With WC, we obtain for the (001) face of cubic VC (22.6 Å film) an electronic DOS in a window of about ±0.2 eV centered on the Fermi energy of 0.568 states/eV per atom.
Calculations on the (100) face of ε-Au₃In (4.7 Å film) with DFT (LDA) yield an electronic DOS in a window of about ±0.2 eV centered on the Fermi energy of 0.298 states/eV per atom.
With DFT-PBEsol, we obtain for the (101̄0) face of TaC (space group P6₃mc, #186) (8.8 Å film) (remark: doubtful) an electronic DOS in a window of about ±0.2 eV centered on the Fermi energy of 0.352 states/eV per atom.
With DFT-PBEsol, we obtain for the (100) face of NaMnSb (space group P4/nmm, #129) (6.5 Å film) (remark: not the ground state) an electronic DOS in a window of about ±0.2 eV centered on the Fermi energy of 0.442 states/eV per atom, a degree of spin polarisation around E_F of 41.03 % and a max. atomic spin moment m_s of 3.093 μ_B.
Calculations on an atomically thin sheet of NbS₂ (space group P3̄m1, #164) (3 layers) with rSCAN yield an electronic DOS in a window of about ±0.2 eV centered on the Fermi energy of 0.545 states/eV per atom.
With r²SCAN+D4+SOC, we obtain for the (101̄0) face of NaHg₂ (space group P6/mmm, #191) (13.4 Å film) an electronic DOS in a window of about ±0.2 eV centered on the Fermi energy of 0.400 states/eV per atom.
Calculations on the (112̄0) face of Cu₄Al₃ (space group R3̄m, #166) (4.0 Å film) with RPBE yield an electronic DOS in a window of about ±0.2 eV centered on the Fermi energy of 0.357 states/eV per atom.
With DFT-r2SCAN, we obtain for the (100) face of LaNiZnSi (space group Cmmm, #65) (6.2 Å film) an electronic DOS in a window of about ±0.2 eV centered on the Fermi energy of 0.603 states/eV per atom.
Calculations on the (111) surface of Au (space group Fm-3m) (9.4 Å film) with revPBE yield an electronic DOS in a window of about ±0.2 eV centered on the Fermi energy of 0.315 states/eV per atom.
Calculations on the (112̄0) face of LaAgCu (space group P6̄m2, #187) (4.6 Å film) with DFT-PBE yield an electronic DOS in a window of about ±0.2 eV centered on the Fermi energy of 1.081 states/eV per atom.
Calculations on the (010) face of Ir₃Rh (space group C2/m, #12) (8.1 Å film) with DFT-PBE yield an electronic DOS in a window of about ±0.2 eV centered on the Fermi energy of 1.308 states/eV per atom.
Calculations on the (110) face of CoNiCu (space group I4mm, #107) (8.8 Å film) with DFT-PBE yield an electronic DOS in a window of about ±0.2 eV centered on the Fermi energy of 1.077 states/eV per atom, a degree of spin polarisation around E_F of -66.51 % and a max. atomic spin moment m_s of 1.878 μ_B.